* initially bare 4H-SiC(11-20), after adsorbing 3.7 S per nm², removal of one surface atom as Si(g), 1.07 nm² cell: r2SCAN+rVV10 (remark: not checked against measurements; an upper bound) ΔE$_{rem}$ (minimum over sites found, any ligands supplied by the surface) 8.48 eV
* O-covered Ir(100) at a coverage of 6.8 O atoms/nm², starting from the clean surface, removal of one surface atom as IrO3(g), periodic surface cell, 1.18 nm² in area: rev-vdW-DF2//r2SCAN+rVV10 (remark: not checked against measurements; an upper bound) ΔE$_{rem}$ (minimum over sites found, any ligands supplied by the surface) 6.66 eV